First-principles data

Q: What does rMS-RPBEl give for Y$_{2}$GaC in R-3m (remark: doubtful: it includes the strain energy of another functional's geometry)?
A: The formation energy is -0.43 eV per atom.

Task: estimate the PBEsol result for TiO$_{2}$ in Pmmn (remark: doubtful).
Answer: formation energy -3.08 eV per atom
In the lab, TiO2 (phase not stated) shows a formation enthalpy of -944.7 kJ/mol (298 K).

Task: estimate the rSCAN result for AcZn$_{2}$PAs$_{4}$ in I-42m (remark: doubtful: it includes the strain energy of another functional's geometry).
Answer: formation energy -0.50 eV per atom

Q: What does HSE06+D3(BJ) give for Sb$_{2}$Sc$_{2}$Se$_{3}$STe$_{2}$ in Cm?
A: The formation energy is -1.08 eV per atom.

Task: estimate the r2SCAN+D3(BJ)-ATM result for Hg2SnGeAs4 in I-4.
Answer: formation energy -0.02 eV per atom

Q: What does PBEsol give for TiVMoPt in F-43m?
A: The formation energy is -0.45 eV per atom.

Q: What does r2SCAN give for Mg$_{4}$IrPdIn$_{2}$ in P-6m2?
A: The formation energy is -0.41 eV per atom.

Task: estimate the PBEsol result for LaLi$_{4}$Ag$_{2}$ in I4/mmm.
Answer: formation energy -0.04 eV per atom

Task: estimate the HSE06 result for NiSn$_{2}$ in I4/mcm (remark: doubtful: it includes the strain energy of another functional's geometry).
Answer: formation energy -0.13 eV per atom

Q: What does AM05 give for InCu in Pmma (remark: doubtful: it includes the strain energy of another functional's geometry)?
A: The formation energy is 0.09 eV per atom.

Task: estimate the PBEsol result for In$_{4}$P$_{2}$AsSb in P-4m2.
Answer: formation energy -0.14 eV per atom

Q: What does PET-OMat-S (machine-learned potential) give for Mg$_{2}$Cd$_{4}$Se$_{5}$Te in P3m1?
A: The formation energy is -0.78 eV per atom.

Task: estimate the PET-OMAD-S (machine-learned potential) result for NaGaH2 in Cmcm.
Answer: formation energy -0.16 eV per atom

Task: estimate the PBEsol result for Ag2CdGeSe2S2 in P1.
Answer: formation energy -0.31 eV per atom

Task: estimate the MACE-MPA-0 (machine-learned potential) result for SnC$_{5}$Si$_{2}$ in Amm2.
Answer: formation energy 0.75 eV per atom

Task: estimate the OFR2 result for PdAuAgIn in P42/mmc.
Answer: formation energy -0.28 eV per atom

Q: What does RPA@r2SCAN give for NaHf$_{2}$N$_{3}$ in P-3m1?
A: The formation energy is -1.56 eV per atom.

Task: estimate the MACE-MPA-0 (machine-learned potential) result for Mg4SnGeO8 in F-43m.
Answer: formation energy -2.42 eV per atom

Q: What does PET-OMat-S (machine-learned potential) give for In4P3Sb in Pmm2?
A: The formation energy is -0.17 eV per atom.

Task: estimate the r2SCAN+D3(BJ) result for Ge$_{3}$S$_{4}$Se$_{2}$ in C2/m.
Answer: formation energy -0.29 eV per atom

Task: estimate the LDA result for Ga$_{2}$Al$_{4}$P$_{3}$As$_{3}$ in Pmm2.
Answer: formation energy -0.47 eV per atom

Task: estimate the HSE06 result for WMoIrNi in Pmmm.
Answer: formation energy -0.08 eV per atom

Task: estimate the AM05 result for MgCd4Se5 in R3m.
Answer: formation energy -0.72 eV per atom

Task: estimate the PET-MAD-S 1.6 (machine-learned potential) result for Ti$_{3}$Mo$_{3}$PdAl in R3.
Answer: formation energy -0.26 eV per atom

Q: What does PET-MAD-S 1.6 (machine-learned potential) give for AlBF4 in I-42m?
A: The formation energy is -2.49 eV per atom.

Task: estimate the r2SCAN result for Sc$_{2}$Al$_{3}$N$_{5}$ in Imm2.
Answer: formation energy -1.63 eV per atom

Q: What does vdW-DF-C09 give for BaSrIrNiO$_{6}$ in F-43m?
A: The formation energy is -1.97 eV per atom.

Q: What does LDA give for Ca2AuP in R3m (remark: doubtful: it includes the strain energy of another functional's geometry)?
A: The formation energy is -0.84 eV per atom.

Q: What does LDA give for Li2BaSbP in I4mm?
A: The formation energy is -0.88 eV per atom.

Q: What does r2SCAN give for La$_{2}$SnSe in R-3m?
A: The formation energy is -1.57 eV per atom.

Task: estimate the PET-OMat-S (machine-learned potential) result for Y$_{3}$PdZn$_{2}$ in P4/mmm.
Answer: formation energy -0.56 eV per atom

Task: estimate the LAK result for InPbO$_{3}$ in P-31m (remark: doubtful: it includes the strain energy of another functional's geometry).
Answer: formation energy -1.39 eV per atom